formula & space group & system & theory & remark & IP [eV] & expt. \\
\hline
(010) Cd$_{2}$Hg$_{3}$Te$_{6}$Zn surface & Cm & 13.5 Å thick film & r2SCAN & - & 5.21 & - \\
(001) GeSi surface & Pmma & 5.6 Å thick hydrogen-passivated film & PBE & - & 5.26 & - \\
(010) AlIn$_{2}$P$_{3}$ surface & Imm2 & 18.2 Å thick film & HSE06@PBE & - & 5.70 & - \\
GeSc2SeTe3 & Imm2 & (010) surface, 8.6 Å film & rVV10 & - & 4.45 & - \\
(10-10) ClHLi$_{2}$ surface & R-3m & 5.8 Å thick film & r2SCAN & - & 5.88 & - \\
(100) Cd$_{2}$SSe$_{2}$Zn surface & I-4m2 & 8.4 Å thick film & PBE & - & 5.74 & - \\
STe$_{3}$W$_{2}$ & - & two-dimensional structure & PBE & doubtful & 4.61 & - \\
BrIMg & P3m1 & two-dimensional structure, 2-layer stack & PBE+D3(BJ) & doubtful & 6.20 & - \\
α-MgH2 & P42/mnm & (001) surface, 12.0 Å film & rev-vdW-DF2 & - & 5.62 & - \\
PtS$_{2}$ & - & neutral antisite S on the Pt sublattice in a sheet, supercell of 36 atoms at an in-plane biaxial strain of +2% & r2SCAN & - & 5.79 & - \\
(100) polar orthorhombic O$_{2}$Zr surface & - & 10.5 Å thick film & HSE06@PBE & - & 8.54 & - \\
Hf$_{2}$S$_{3}$Se$_{3}$Sn & - & Te-for-Se substitution (site 3 of 3) in a sheet, sublattice concentration 1/9 & PBE & - & 5.78 & - \\
(110) zinc blende GaN surface & - & 9.7 Å thick film & PBE & - & 5.75 & GaN (P63mc): ionisation energy 7.5 eV (p-type; sum of electron affinity and band gap) \\
(001) rock salt ITl surface & - & 7.1 Å thick film & PBE & - & 5.38 & ITl (Cmcm): ionisation energy 5.6 eV (p-type) \\
(010) BiSb$_{3}$SeTe$_{5}$ surface & Cm & 4.3 Å thick film & revPBE & - & 4.90 & - \\
TeSe & C2 & (100) surface, 22.3 Å film & PBE & - & 5.19 & - \\